First-principles data

With DFT-HSE06, we obtain for Te substituting for O (Te_O) in α-quartz SiO2 (charge +1, spin 1/2, about C1 symmetry, nucleus: O with 2 Si at 1.60 to 1.62 Å, 3.07 Å from the atom with the most spin) a ¹⁷O Fermi contact term of -5.79 MHz, a ¹⁷O dipolar hyperfine coupling T (A∥ = a_iso + 2T) of -3.32 MHz, an eQV_zz/h at the ¹⁷O nucleus of -4.97 MHz, an EFG asymmetry parameter η of 0.22, a ∫(ρ↑ − ρ↓) dV over the atom's Voronoi cell of 0.023 electrons and a s contribution to the site's PAW-sphere spin magnetisation of 0.001 electrons.

With RPBE on r²SCAN geometries, we obtain for vacancy-mediated Cd diffusion in NbC (space group No. 225) (substitutional on the C site, paired with V_C) (remark: not checked against measurements; the ideal crystal is unstable in this method; activation energies built on it missed their lab check) a migration barrier in all three dimensions of 2.78 eV and a peak energy of the highest impurity–vacancy exchange step, measured from the most strongly bound impurity–vacancy pair of 2.60 eV.

With r²SCAN+rVV10, we obtain for P42/nmc tetragonal Hf0.5Zr0.5O2:(Al,H), Al on 3.12% of cation sites, H on 1.56% of anion sites (stress-free, Zr16Hf15AlO63H SQS supercell, one configuration) a mean atomic charge of Al from Bader analysis of 2.58 e, a mean atomic charge of Hf from Bader analysis of 2.73 e, a mean atomic charge of Zr from Bader analysis of 2.70 e, a mean atomic charge of O from Bader analysis of -1.37 e and a mean atomic charge of H from Bader analysis of -0.62 e.

Calculations on gaseous GaF3(SMe2) (name: (dimethyl sulfide)trifluorogallium) with CCSD(T)//ωB97X-D3(BJ) (remark: not checked against measurements) yield a vertical IE of 11.25 eV, an IE_ad (cation made up of loosely associated fragments) of 9.63 eV, an electron affinity (adiabatic, anion in loosely held pieces) of 1.19 eV and a VDE (fragmented anion, loosely held together) of 4.99 eV.

Calculations on the band of the antisymmetric deformation of SiH3 bonded to Si (4 modes per cell) at the reacting site after the step Si2H6(g) → SiH3* + SiH3* (at two neighbouring top atoms (bare Si and bare Si)) on otherwise H-covered Si(111) (1.2 nm² cell) with DFT-PBEsol (remark: not checked against measurements; the product may have lower forms; rough, from few k-points) yield an I_IR per cell (in-plane, x + y) of 280 km/mol.

Calculations on interstitial Br in rutile GeO2 (space group P42/mnm) (in the lowest form on its migration path) with DFT-HSE06 (remark: not checked against measurements) yield a min eig(P_ij), elastic dipole tensor, q = +1, E_F − E_VBM = 0 (positive for expansion) of 30.8 eV, a middle eigenvalue of the elastic dipole tensor, charge state +1, E_F at the valence band maximum (positive for lattice expansion) of 41.5 eV and a largest principal value of the elastic dipole tensor in charge state +1 with the Fermi level at the VBM (positive for lattice expansion) of 47.1 eV.

Calculations on the band of the symmetric N-C stretch of CH3 bonded to N (the lower in wavenumber of 2 such; one mode per cell) at the reacting site after the step Hf(NMe2)4 → Hf(NMe2)3* + NMe2* on unpassivated Ge(100) reconstructed into asymmetric dimers with p(2×2) periodicity (in-plane cell area of 1.3 nm²) with rev-vdW-DF2 (remark: the product may have lower forms) yield an average bond length for the stretching mode of 1.477 angstrom.

Calculations on Au migration by the vacancy mechanism in Ni2Al3 (space group P-3m1) (on Ni's site, paired with a vacancy of Ni) with DFT-r2SCAN yield a Bader charge on Au in the most stable configuration of -2.94 e, a magnetic moment of Au in the lowest-energy state of 0 μ_B, a relaxation volume Ω_rel of the lowest-energy state of 7.1 Å³, a d_min(Au-Al) in the lowest-energy configuration of 2.55 angstrom and a d_min(Au-Ni) in the lowest-energy configuration of 2.80 angstrom.

Calculations on an In atom (bonded to 6 O; 3.94 Å from the defect) at interstitial H (charge -1; as a hydroxyl; nearest metals Zn at 2.5 Å, Zn at 2.6 Å, Zn at 2.6 Å, Ga at 2.7 Å and In at 2.7 Å) in amorphous InGaZnO_x (In/Ga/Zn molar ratio 2/1/3) with DFT-r2SCAN (remark: not checked against measurements; a learned potential made the glass; it may ionize in a larger cell; metals trap two of the electrons, and in HSE06 such forms are almost never as stable as charge +1; without the cell's charged background, about 0.2 eV higher per unit of positive charge; with the core hole its sign may differ) yield an initial-state chemical shift of the In 1s binding energy from its mean in the defect-free film of 0.22 eV and a defect-induced initial-state shift in the In 1s binding energy of the same atom of 0.16 eV.

Calculations on a surface Ti atom (bonded to 8 Si, and to I and Ti of the adsorbate; level with the adsorbate-free surface's top heavy atom; one of 2 alike) beside intact adsorbed TiI4 on clean (001) face of TiSi2 in the C54 structure (areal coverage of 0.64 per square nanometer) with r²SCAN ΔSCF on r²SCAN+rVV10 geometries (remark: its lab check passed, but had no case like this; the thin slab distorts; the surface is metastable, as it has a lower form; partly dissociated, with a bond stretched by over 18%) yield a ΔBE(Ti 2p3/2) vs. the substrate peak of 0.56 eV, an initial-state contribution to the substrate-referenced titanium 2p3/2 binding-energy shift of 0.84 eV and a core-hole screening contribution to the Ti 2p3/2 BE shift relative to the substrate signal of -0.28 eV.

With rev-vdW-DF2, we obtain for ethanol on the clean Nb(110) surface (coverage 0.81 per nm², reacted: split into C2H5O (on Nb) and H (on Nb), 1 O-H bond opened) (remark: the same calculation in r2SCAN+rVV10 missed its lab check; other products may be lower) an adsorption energy with surface reaction, referenced to the gas-phase molecule (exothermic negative) of -3.23 eV.

Calculations on Au substituting for Nb (Au_Nb) in trigonal NbLiO3 with r²SCAN with HSE06 band edges (remark: spin-orbit coupling matters here, and is left out; less sure for a partly filled d or f shell; the host's gap is unsure) yield an E(2-/0) - E_VBM of 2.70 eV and an E_CBM - E(2-/0) of 2.33 eV.

Calculations on the reaction N-TiCl3* + H → N-TiCl2* + HCl (ligand's removal by a hydrogen atom; following N-H* + TiCl4 → N-TiCl3* + HCl; the grafted Ti is bonded to one N and two NH of the surface) on TiN(111), with a full layer of NH in the places of the next N (0.93 nm² cell) with rev-vdW-DF2//r²SCAN+rVV10 (remark: not checked against measurements) yield an adsorption energy of the reactant before it reacts (negative values mean binding) of -0.16 eV, a ΔE_rxn from the separated reactants to the separated products of -1.75 eV, an energy of the adsorbed products relative to the separated reactants, before desorption of -2.18 eV and an energy cost of desorbing the gaseous product from the surface of 0.43 eV.

Calculations on the aqueous cleavage of the Zr-O bond of Zr(OH)2F-OZr(OH)3 (a cluster model of ZrO2) by H3PO4 (3 further explicit waters, etchant at 1 mol/L, a path on which the metal first binds the new group) with PBE0-D3(BJ)/SMD//B3LYP-D4 (remark: this method missed its lab check; includes the metal's uptake of water; the metal may hold too few waters; forms with a further bridge, which can be much lower, were left out) yield a Gibbs free energy of association of the separated reactants into the reactant complex at 25 °C of -78.4 kJ/mol, a Gibbs free energy change at 25 °C from the separated reactants to transition state 1 (Zr-O bond-forming step) of -74.7 kJ/mol, a G(first intermediate) − G(separated reactants) at 25 °C (intermediate with the bond intact and a new non-water group on the metal) of -107.1 kJ/mol, a TS2 free energy referenced to the free reactants (H-transfer step, T = 25 °C) of -93.5 kJ/mol, a ΔG of the second intermediate vs. separated reactants (bond intact, new ligand other than H2O on the metal, 25 °C) of -96.7 kJ/mol and a free energy of the third transition state (Zr-O bond breaking) with respect to the isolated reactants at 25 °C of -70.4 kJ/mol.

With r²SCAN on r²SCAN+rVV10 geometries, we obtain for a surface Ti atom (bonded to H and 9 Ti, and to N of the adsorbate; 0.1 Å above the adsorbate-free surface's top heavy atom) beside the adsorbed product of the step N2H4 → NHNH2* + H* (N2H4 dissociates at a bond to H) on adsorbate-free Ti(0001) (areal coverage of 0.84 per square nanometer) (remark: the product may have lower forms) a net Bader charge of the titanium atom in the ground state of 0.60 e and a final-state Bader charge of Ti, including the core-hole charge of -0.23 e.

With HSE06 on r²SCAN geometries, we obtain for a Zn atom (with a share of the trapped electrons; neighbours O at 1.90, 2.10 and 2.15 Å; nearest metal Zn at 2.37 Å; 1.97 Å from the defect) at an O vacancy holding one H (charge -1; as H on metal; the missing O was bonded to 4 Zn; nearest metals Zn at 1.8 Å, Zn at 1.8 Å, Zn at 2.0 Å, Zn at 2.2 Å and Ga at 3.1 Å) in amorphous GaZnO_x (Ga/Zn = 1/2) (remark: such values missed their lab check; a learned potential made the glass; it may ionize in a larger cell; metals trap two of the electrons, and in HSE06 such forms are almost never as stable as charge +1) a nuclear quadrupole coupling constant C_Q of ⁶⁷Zn of -32.8 MHz and an EFG asymmetry parameter η of 0.32.

Calculations on the reaction ZnCl* + F* → Zn vacancy + ZnFCl(g) at a top Zn atom (originally bonded to 5 F) on ZnF2(101) (1.32 nm² cell) with r²SCAN+rVV10 (remark: not checked against measurements) yield a desorption energy (E_des) of the etch product of 3.46 eV.

With DFT-r2SCAN, we obtain for an interstitial O atom (O_i) in W (space group No. 229) (108-atom host supercell) a net Bader charge of oxygen of -1.27 e, a shortest O-W interatomic distance of 1.96 angstrom, a CN(O) of 4, a relaxation volume of 9.4 Å³, a lowest principal component of the defect's elastic dipole of 18.6 eV and a middle eigenvalue of the elastic dipole P_ij of 18.8 eV.

Calculations on Na-substituted SrTiO3 perovskite (2 Na replacing Sr, 1 O vacancy, 8-f.u. cell) (lowest-energy config. found, stress σ = 0, s.g. P1) with r²SCAN+rVV10 (remark: not checked against measurements; its symmetry isn't settled) yield a Na effective coordination number of 10.3, a largest sodium shift from the ideal position of 0.22 angstrom, an average Ti–ligand bond length of 1.932 angstrom, a minimum first-shell bond length R_min of Ti of 1.799 angstrom, a Ti effective coordination number of 5.6 and a largest titanium shift from the ideal position of 0.18 angstrom.

With harmonic transition-state theory on RPBE//rev-vdW-DF2, we obtain for the reaction Ru(Me-amd)2* → Ru(CH3NC(CH3)NCH2)(Me-amd)* + H* on Al/Ru-terminated RuAl(110) (Me-amd: N,N'-dimethylacetamidinate) a log₁₀ of the forward rate constant k_f (s⁻¹) at 200 °C of 6.8, a log₁₀ of the forward rate constant k_f (s⁻¹) at 300 °C of 7.8, a log₁₀ of the forward rate constant k_f (s⁻¹) at 400 °C of 8.6 and a 300 °C reverse rate constant per site at unit coverages, log10(k/s⁻¹) of 5.1.

With r²SCAN+rVV10, we obtain for a shorted capacitor of polar (Pca21) Hf0.5Zr0.5O2 (001) between Mo(110) electrodes (8 cation planes thick, ordered alloy, bcc Mo strained to fit the film, abrupt single-domain model, polarization counted from cubic fluorite, with Al in place of the metal of the electrode's first plane at its top interface, polarized away from the top interface) (remark: not checked against measurements) a mean out-of-plane polar cation–anion displacement δ_z in the bulk crystal of 0.29 angstrom.

With r²SCAN+rVV10, we obtain for one HF molecule in amorphous SiOₓ with x = 1.75 (modelled as Si40O70) (at one cell's lowest site, centred 2.61 Å from the nearest atom of the undisturbed glass, closest contact H to O 1.67 Å, at rest) (remark: the glass is a bond-switching model) a highest harmonic frequency of the guest (host atoms fixed) of 3470 cm⁻¹, a 2nd highest harmonic frequency from the guest-only partial Hessian of 740 cm⁻¹, a 3rd highest harmonic vibrational wavenumber of the guest in the rigid glass of 700 cm⁻¹, a 4th largest harmonic wavenumber of the guest species with the host immobilized of 210 cm⁻¹, a 5th largest harmonic wavenumber of the guest species with the host immobilized of 100 cm⁻¹ and a 6th largest harmonic wavenumber of the guest species with the host immobilized of 90 cm⁻¹.

Calculations on gaseous GaCl(NMe2)2 (name: chlorobis(dimethylamido)gallium) with binary-encounter-Bethe (BEB) theory on G0W0 levels//ωB97X-D3(BJ) (remark: not checked against measurements) yield an electron energy E_max at peak ionization cross section of 74 eV.

Calculations on a Si atom (bonded to 2 Cl, and to 3 Mo of the surface) of intact adsorbed SiCl2 on adsorbate-free Mo(110) (areal coverage of 0.89 per square nanometer) with r²SCAN+rVV10 (remark: at best metastable, as a reacted form is lower) yield a shortest Si-Cl bond distance of 2.18 angstrom, a maximum Si–Cl bond length of 2.23 angstrom, a shortest Si(adsorbate)–Mo(surface) bond length of 2.40 angstrom, a max. Si-Mo bond length (adsorbate-substrate) of 2.72 angstrom and a perpendicular height above the outermost heavy atom of the adsorbate-free substrate of 2.0 angstrom.